DFT results

CdAlInO4 [Imma] | mBEEF | theoretical band gap 2.1 eV
CdPb3SSeTe2 [Cm] | PBEsol | theoretical band gap 0.5 eV
BaSrGe [F-43m, cubic], with the lattice vectors of BaSrSi | M05-2X | theoretical band gap 2.2 eV
Cs3RbAu2HCl [Pm] | r²SCAN | theoretical band gap 2.4 eV